Computed values

Compound & Symmetry & Case & Method & Remark & Result \\
\hline
beta-Si3N4 & P63/m & Ir on Si's site, charge 0, spin 1/2, about Cs symmetry, nucleus: Si with 4 N at 1.69 to 1.74 Å, 3.13 Å from the atom with the most spin, mean of 2 alike & DD-PBE0 on HSE06 geometries & - & atomic spin population (Voronoi partitioning) 0.012 electrons \\
4H-SiC & P63mc & Si on C's site next to vanadium (V, which isn't a vacancy) on Si's site, 4H polytype, charge +2, spin 1/2, on the hexagonal site of C and the hexagonal site of Si, about Cs symmetry, nucleus: V with 4 C at 2.14 to 2.39 Å and 6 Si at 2.17 to 2.64 Å, part of the defect and with the most spin & PBEsol on HSE06 geometries & - & atomic spin population (Voronoi partitioning) 0.733 electrons \\
monoclinic hafnium oxide & - & La-W pair (La_Hf–W_Hf), charge -1, spin 1, about C1 symmetry, nucleus: La with 7 O at 2.24 to 2.45 Å, part of the defect, 3.36 Å from the atom with the most spin & HSE06 & - & atomic spin population (Voronoi partitioning) 0.002 electrons; f-electron spin density integrated over the atomic PAW sphere 0.001 electrons \\
cubic diamond (carbon) & - & Mn at a substitutional site, charge 0, spin 1/2, about D2d symmetry, nucleus: Mn with 12 C at 1.76 to 2.57 Å, part of the defect and with the most spin & r2SCAN on HSE06 geometries & - & atomic spin population (Voronoi partitioning) 1.014 electrons \\
tetragonal hafnium silicate & I41/amd, tetragonal & La-H pair (La_Hf–H_i), charge +1, spin 1/2, about C1 symmetry, nucleus: Si with 4 O at 1.60 to 1.65 Å, 1.65 Å from the atom with the most spin & r2SCAN on HSE06 geometries & the defect's images may have set the spin's place & atomic spin population (Voronoi partitioning) -0.009 electrons \\
zinc-blende GaP & F-43m & Mn on Ga's site, charge 0, spin 2, about C3v symmetry, nucleus: P with 4 Ga at 2.36 Å, 5.98 Å from the atom with the most spin, mean of 3 alike & PBEsol on HSE06 geometries & - & atomic spin population (Voronoi partitioning) -0.013 electrons \\
HZO & Pc, monoclinic & Sc-Sc pair (Sc_Hf–Sc_Hf), polar orthorhombic phase, Hf and Zr in alternate (001) planes, charge -1, spin 1/2, about C1 symmetry, nucleus: Hf with 7 O at 2.03 to 2.28 Å, 4.67 Å from the atom with the most spin & DD-PBE0 on HSE06 geometries & this charge is never the stable one & atomic spin population (Voronoi partitioning) 0.001 electrons \\
zinc-blende GaAs & F-43m & Sn on Ga's site next to a vacancy of As, charge +1, spin 1/2, about Cs symmetry, nucleus: As with 4 Ga at 2.44 to 2.48 Å, 2.48 Å from the atom with the most spin, mean of 2 alike & DD-PBE0 on HSE06 geometries & this charge is never the stable one & atomic spin population (Voronoi partitioning) 0.057 electrons \\
hexagonal lanthanum oxide & - & F-Hf pair (F_O–Hf_La), charge -1, spin 1/2, on the O site with 6 La at a mean 2.73 Å, about C1 symmetry, nucleus: La with 7 O at 2.39 to 2.99 Å, 3.75 Å from the atom with the most spin & PBEsol on HSE06 geometries & the cell is far too small for this state & atomic spin population (Voronoi partitioning) 0.104 electrons \\
diamond cubic silicon & Fd-3m, cubic & Bi-Se pair (Bi_Si–Se_Si), charge 0, spin 1/2, about C3v symmetry, nucleus: Bi with 3 Si at 2.62 to 2.63 Å and 1 Se at 3.16 Å, part of the defect, 3.86 Å from the atom with the most spin & r2SCAN on HSE06 geometries & probably depends on the cell's size & atomic spin population (Voronoi partitioning) 0.006 electrons \\
alpha-quartz silica & - & Al-Sn pair (Al_Si–Sn_Si), charge +1, spin 1, about C1 symmetry, nucleus: Si with 4 O at 1.59 to 1.68 Å, 4.39 Å from the atom with the most spin & r2SCAN on HSE06 geometries & HSE06, which gave the structure, may spread the hole too far & atomic spin population (Voronoi partitioning) -0.014 electrons \\
zinc-blende indium phosphide & F-43m, cubic & O-vacancy pair (O_P–v_In), charge -1, spin 1/2, about Cs symmetry, nucleus: P with 4 In at 2.56 to 2.58 Å, 4.06 Å from the atom with the most spin, mean of 2 alike & r2SCAN on HSE06 geometries & - & atomic spin population (Voronoi partitioning) 0.044 electrons \\
diamond-cubic Ge & Fd-3m & P on Ge's site next to a vacancy of Ge, at the measured lattice, charge 0, spin 1/2, about Cs symmetry, nucleus: Ge with 4 Ge at 2.44 to 2.48 Å, 2.48 Å from the atom with the most spin, mean of 2 alike & r2SCAN on HSE06 geometries & probably depends on the cell's size; sensitive to the k-mesh & atomic spin population (Voronoi partitioning) 0.041 electrons \\
wurtzite AlN & P63mc & Mo on Al's site, charge 0, spin 1/2, about Cs symmetry, nucleus: Al with 4 N at 1.87 to 1.91 Å, 3.3 Å from the atom with the most spin, mean of 2 alike & DD-PBE0 on HSE06 geometries & the ground state is unsure & atomic spin population (Voronoi partitioning) 0.003 electrons \\
wurtzite gallium nitride & P63mc, hexagonal & Ge-N pair (Ge_Ga–N_i), charge +1, spin 1/2, about C1 symmetry, nucleus: Ge with 4 N at 1.80 to 1.88 Å, part of the defect, 2.66 Å from the atom with the most spin & PBEsol on HSE06 geometries & - & atomic spin population (Voronoi partitioning) 0.021 electrons \\
monoclinic gallium oxide & - & Ga-site Rh, charge +1, spin 1/2, on the Ga site with 6 O at a mean 2.00 Å, about Cs symmetry, nucleus: Ga with 4 O at 1.82 to 1.88 Å, 3.36 Å from the atom with the most spin, mean of 2 alike & HSE06 & - & atomic spin population (Voronoi partitioning) -0.001 electrons; integrated s spin density inside the atomic PAW sphere -0.001 electrons; atomic p spin population ρ_p (PAW sphere) -0.002 electrons; N_d↑ − N_d↓ in the atom's PAW sphere 0.001 electrons \\